First-principles data

| Formula | Symmetry | System | Functional | Remark | Result |
|---|---|---|---|---|---|
| FeRu3 | P63/mmc | (0001) surface, 6.2 Å film | PBEsol | doubtful | density of states within about 0.2 eV of the Fermi energy 1.134 states/eV per atom |
| MoSeTe | R3m | sheet, 2 monolayers | rVV10 | doubtful | IP 5.57 eV |